Relaxed structures from a DFT study of the etch step (*N)Si(OH)3 + H2O(g) → *NH + Si(OH)4(g) (H2O breaking the last Si-N back bond, with a neighbouring group of the surface as the proton's relay; once the site has reacted with 2 H2O) on β-Si3N4(0001) with 6.0 NH2 and 6.0 NH per nm²

They can include metastable forms, forms that only their symmetry keeps from distorting, and reference structures, such as a clean host or a free molecule. Many lattices were held, and may come from another functional. Learned potentials proposed many of the starting structures, and made any amorphous part.

A slab (46 H, 68 N and 44 Si atoms), relaxed in r2SCAN+rVV10 with the first 60 atoms held:
158
Lattice="13.1581 0 0 -6.5791 11.3953 0 0 0 25" pbc="T T F"
H 10.91 0.98 6
H 6.86 1.36 6
H 1.97 1.46 6
H 4.33 4.77 6
H 0.28 5.16 6
H 8.55 5.26 6
H -2.25 8.57 6
H 6.86 8.96 6
H 1.97 9.06 6
H 4.55 1.87 6.36
H -0.66 2.73 6.36
H 9.27 3 6.36
H -2.03 5.66 6.36
H 5.92 6.52 6.36
H 2.69 6.8 6.36
H 4.55 9.46 6.36
H -0.66 10.32 6.36
H -3.89 10.6 6.36
N 8.77 0 7.2
Si 10.49 0.21 7.2
Si 7.73 1.38 7.2
Si 1.52 2.21 7.2
N -0.2 2.39 7.2
N 4.61 2.43 7.2
N 8.75 2.78 7.2
N 2.19 3.8 7.2
Si 3.91 4.01 7.2
Si 1.15 5.18 7.2
Si 8.1 6.01 7.2
N -1.97 6.22 7.2
N 6.38 6.19 7.2
N 2.17 6.58 7.2
N 8.768 7.6 7.2
Si -2.67 7.81 7.2
Si 7.73 8.98 7.2
Si 1.52 9.8 7.2
N -0.2 9.99 7.2
N 4.61 10.02 7.2
N -4.41 10.38 7.2
N 4.39 0 8.65
N 10.98 1.02 8.65
N 1.97 1.37 8.65
N 6.78 1.41 8.65
Si 5.06 1.59 8.65
Si -1.15 2.42 8.65
Si 9.25 3.59 8.65
N -2.19 3.8 8.65
N 4.41 4.82 8.65
N 0.2 5.2 8.65
N 8.55 5.17 8.65
Si -1.52 5.39 8.65
Si 5.43 6.22 8.65
Si 2.67 7.38 8.65
N 4.39 7.6 8.65
N -2.17 8.62 8.65
N 1.97 8.97 8.65
N 6.78 9 8.65
Si 5.06 9.19 8.65
Si -1.15 10.02 8.65
Si -3.91 11.18 8.65
N 8.769 0.005 10.13
Si 10.49 0.202 10.103
Si 7.739 1.397 10.101
Si 1.501 2.214 10.09
N -0.224 2.391 10.103
N 4.63 2.419 10.096
N 8.761 2.799 10.099
Si 3.92 4.001 10.111
Si 1.159 5.187 10.113
Si 8.088 6.003 10.103
N -1.953 6.213 10.098
N 6.364 6.19 10.093
N 2.182 6.59 10.098
N -4.383 7.591 10.133
Si -2.663 7.796 10.103
Si 7.738 8.977 10.102
Si 1.51 9.81 10.099
N -0.214 9.985 10.094
N 4.619 10.014 10.095
N -4.389 10.366 10.091
N 2.198 3.801 10.154
N 2.029 1.338 11.448
Si 5.077 1.574 11.545
Si -3.886 11.167 11.545
N 10.978 1.003 11.557
N 6.794 1.424 11.556
Si -1.166 2.404 11.574
Si 9.253 3.605 11.562
N 4.425 4.803 11.571
N 0.225 5.218 11.578
N 8.541 5.18 11.559
Si -1.499 5.387 11.563
Si 5.424 6.217 11.554
Si 2.676 7.411 11.55
N 4.393 7.606 11.643
N -2.166 8.601 11.556
N 1.959 8.98 11.551
N 6.802 9.03 11.561
Si 5.082 9.196 11.558
Si -1.147 9.992 11.558
N -2.184 3.802 11.662
N -2.17 11.378 11.661
H 2.429 1.979 12.124
N 4.506 2.437 12.914
N 8.752 2.729 12.942
N -2.032 6.254 12.937
N 6.44 6.251 12.922
N 2.184 6.553 12.942
N -0.15 9.993 12.944
N 4.565 10.061 12.939
Si 10.466 0.234 13.027
Si 7.724 1.365 13.014
H 0.531 1.68 13.036
N -0.248 2.32 13
Si 8.128 6.033 13.011
Si -2.678 7.836 13.023
Si 7.727 8.991 13.031
Si 1.544 9.801 13.018
N -4.417 10.372 12.965
Si 3.959 4.054 13.063
Si 1.143 5.203 13.055
N -4.381 7.625 13.184
N 2.179 11.392 13.173
N 2.268 3.946 13.357
H 9.514 2.657 13.621
H 1.902 3.038 13.596
H -2.479 5.621 13.603
H 2.942 6.524 13.624
H 6.095 6.924 13.607
H 4.169 9.424 13.632
H -0.505 10.658 13.63
H 4.315 1.812 13.689
H -0.238 3.091 13.658
H -3.682 10.341 13.671
N 6.713 1.323 14.425
N 4.527 4.896 14.449
N 0.104 5.109 14.426
N 8.68 5.195 14.419
N -2.226 8.728 14.433
N 6.718 8.896 14.433
N 2.111 8.982 14.432
N 10.825 1.118 14.465
H 8.4 4.229 14.525
H -0.649 5.778 14.501
H 11.768 1.447 14.608
H 6.159 2.152 14.601
H 5.506 5.112 14.56
H 1.786 8.038 14.585
H -1.238 8.898 14.57
H 6.074 9.664 14.576
H 10.398 0.756 15.307
H 7.22 1.063 15.262
H 4.059 4.685 15.318
H 0.578 4.964 15.307
H 8.594 5.71 15.285
H -2.663 8.396 15.283
H 7.23 8.693 15.282
H 2.061 9.533 15.28
